fluorite-type cobalt disilicide, Hf-on-Co substitution; DFT (PBEsol) (remark: not checked against measurements); change in formation energy at a hydrostatic volume change of -1.5%: 285 meV; change in formation energy at a hydrostatic volume change of +1.5%: -280 meV; change in formation energy at -2% biaxial strain in the (001) plane in the most favourable orientation: -13 meV; change in formation energy at +2% biaxial strain in the (001) plane in the most favourable orientation: -893 meV; change in formation energy at -1% strain under uniaxial stress along [100] in the most favourable orientation: -148 meV; change in formation energy at +1% strain under uniaxial stress along [100] in the most favourable orientation: -138 meV
O-vacancy defect in a-InGaZnO4 cooled at 3 K ps⁻¹, sample #4, 168 atoms; r²SCAN + transition-state theory (remark: a learned potential made the glass; not checked against measurements); log10 of the defect's diffusivity in cm²/s (at 300 °C, Fermi level at the conduction band minimum, with trapping at charge 0): -19.3